First-principles data

Q: What does DFT (r2SCAN) give for Y₂Ni₅Cu₅ (space group Pmmm, #47)?
A: The heat of formation is -0.25 eV/atom.